Calculated properties

O in place of one Si atom 0.3 Å below the Si-terminated C49-TiSi2(021) surface, axes a < c < b, O relaxes off the site
functional: rev-vdW-DF2
remark: this method missed its lab check on pure metals; the real surface would probably be partly covered by its own adatoms
O_Si defect formation energy with chemical potentials from gas-phase H<sub>2</sub>O minus H<sub>2</sub> for O and the elemental solid for Si: -0.82 eV
ΔE<sub>seg</sub> (this site minus the equivalent site at 5.1 Å depth): -2.77 eV

substitutional Al at the Si site 4.4 Å below the Co/Si-terminated CoSi(100) surface
functional: BEEF-vdW on rescaled rev-vdW-DF2 geometries
remark: the same calculation in rev-vdW-DF2 missed its lab check on pure metals; the clean slab may be magnetic
Al_Si defect formation energy with chemical potentials from solid Al and solid Si: 0.03 eV

H-substituted Rh(111) (one host atom replaced in the top layer), H sits at the side of the vacancy, whose formation is included
functional: rev-vdW-DF2
remark: this method missed its lab check on pure metals
substitution energy (H taken from gaseous ½ H2, Rh returned to solid Rh): 0.88 eV
ΔE<sub>seg</sub> (this site minus the equivalent site at 4.3 Å depth): -1.07 eV

single Ag_Al defect 1.1 Å beneath the Al-terminated Al<sub>3</sub>Ti(110) surface
functional: r2SCAN+rVV10 on rescaled rev-vdW-DF2 geometries
remark: the same calculation in rev-vdW-DF2 missed its lab check on pure metals
Ag_Al defect formation energy with chemical potentials from solid Ag and solid Al: 1.17 eV
ΔE<sub>seg</sub> (this site minus the equivalent site at 4.0 Å depth): -0.44 eV

In in place of one Ir atom 3.5 Å below the Si-terminated IrSi(011) surface, axes b < a < c
functional: r2SCAN+rVV10 on rescaled rev-vdW-DF2 geometries
remark: the same calculation in rev-vdW-DF2 missed its lab check on pure metals; a whole plane shifted sideways, so it may depend on the slab's size
E<sub>form</sub>(In_Ir) with respect to InH<sub>3</sub>(g) − 3/2 H<sub>2</sub>(g) and solid Ir: -0.34 eV

Si-terminated tetragonal MoSi<sub>2</sub>(112) surface with one Si atom at 4.4 Å depth replaced by Cl
functional: rev-vdW-DF2
remark: this method missed its lab check on pure metals
Cl_Si defect formation energy with chemical potentials fixed by gas-phase HCl minus ½ H<sub>2</sub> for Cl and the elemental solid for Si: 3.52 eV

substitutional Ag at the Rh site 4.3 Å below the Al/Rh-terminated RhAl(110) surface
functional: r2SCAN+rVV10 on rescaled rev-vdW-DF2 geometries
remark: the same calculation in rev-vdW-DF2 missed its lab check on pure metals
Ag_Rh defect formation energy with chemical potentials from solid Ag and solid Rh: 2.73 eV

single germanium atom substituted into the tungsten lattice 4.4 Å beneath the (110) face
functional: BEEF-vdW on rescaled rev-vdW-DF2 geometries
remark: the same calculation in rev-vdW-DF2 missed its lab check on pure metals
Ge_W defect formation energy with chemical potentials from solid Ge and solid W: 1.22 eV

Si_Zr antisite 4.6 Å below the Si-terminated ZrSi<sub>2</sub>(021) surface, axes c < a < b
functional: BEEF-vdW on rescaled rev-vdW-DF2 geometries
remark: the same calculation in rev-vdW-DF2 missed its lab check on pure metals; metastable, as a structure with a displaced host atom lies lower
Si_Zr defect formation energy with chemical potentials from solid Si and solid Zr: 4.69 eV

single oxygen atom substituted into the tantalum lattice 4.6 Å beneath the (110) face, O relaxes off the site
functional: rev-vdW-DF2
remark: this method missed its lab check on pure metals
O_Ta defect formation energy with chemical potentials from gas-phase H<sub>2</sub>O minus H<sub>2</sub> for O and the elemental solid for Ta: 0.40 eV

single fluorine atom substituted into the copper lattice 2.1 Å beneath the (111) face
functional: BEEF-vdW on rescaled rev-vdW-DF2 geometries
remark: the same calculation in rev-vdW-DF2 missed its lab check on pure metals
F_Cu defect formation energy with chemical potentials fixed by gas-phase HF minus ½ H<sub>2</sub> for F and the elemental solid for Cu: 1.54 eV
ΔE<sub>seg</sub> (this site minus the equivalent site at 4.1 Å depth): -0.11 eV

Sn in place of one Ir atom 1.8 Å below the Ir(100) surface
functional: RPBE on rescaled rev-vdW-DF2 geometries
remark: the same calculation in rev-vdW-DF2 missed its lab check on pure metals; the real surface reconstructs, unlike this one
ΔE<sub>sub</sub> for host + α-Sn(s) → Sn-substituted host + Ir(s): 0.77 eV
ΔE<sub>seg</sub> (this site minus the equivalent site at 3.8 Å depth): 0.03 eV